With r2SCAN+rVV10, we obtain for Hf0.5Zr0.5O2 (polar orthorhombic Pca2₁) doped with Sr on 3.12% of the cation sublattice and charge-balanced by vacancies on 1.56% of O sites (film orientation (001), +2% biaxial strain, Zr16Hf15SrO63 simulation cell, one quasi-random structure) a mean atomic charge of Sr from Bader analysis of 1.60 e, a mean atomic charge of Hf from Bader analysis of 2.73 e, a mean atomic charge of Zr from Bader analysis of 2.69 e and a mean atomic charge of O from Bader analysis of -1.36 e.